Simulation summary

Boltzmann equation in PET-MAD, on a structure that the potential relaxed and DFT didn't run on thorium tin oxide (ThSn2O6) (P-31m), temperature: 300 finished: direction-averaged lattice thermal conductivity at room temperature from the phonon BTE with a machine-learning interatomic potential = 8.42 W/mK, κL along the highest-κL direction (BTE, MLIP, 300 K) = 8.81 W/mK, lattice thermal conductivity along the least conductive direction at room temperature (BTE, machine-learned potential) = 7.64 W/mK, lattice thermal conductivity anisotropy ratio κ_max/κ_min at room temperature (BTE, machine-learned potential) = 1.15, isotopically pure mean κL at room temperature (MLIP, BTE) = 8.48 W/mK, average fractional linewidth Γ/ω at room temperature from the phonon BTE with an ML potential = 1.4 %
r2SCAN meta-GGA run on strontium carbonate (R3m) finished: ε∞ = 2.72, frequency of the lowest Γ-point optical mode = 141 1/cm, frequency of the highest optical mode at the Γ point (LO–TO splitting included) = 1562 1/cm, mean wavenumber of the polar vibrational modes = 184 1/cm
r2SCAN+rVV10 run on LaSiH (Cmcm) finished: degree of current spin polarization (negative when minority-spin dominated) = 0.0 %, Fermi velocity (RMS average) = 5.47 10⁵ m/s, lowest intraband plasma frequency over all polarization directions = 2.24 eV, resistivity–MFP product = 41.5 10⁻¹⁶ Ω m², ρλ along the best axis = 33.0 10⁻¹⁶ Ω m², resistivity × electron MFP, worst axis = 51.9 10⁻¹⁶ Ω m²
DFT (PBEsol) run on LiSr2Mg7P2 (P4/nmm) finished: net magnetic moment μ = 0.00 μ_B/atom